Calculated properties

Calculations on In impurity at the Σ5 (310)[001] symmetric tilt grain boundary in face-centered cubic Ir (replacing Ir at the most open boundary site, coverage of one solute atom per 0.94 nm²) with DFT (r2SCAN) (remark: this method missed its lab check) yield an energy of the segregated solute minus that of the solute on a substitutional site in bulk Ir of -1.15 eV.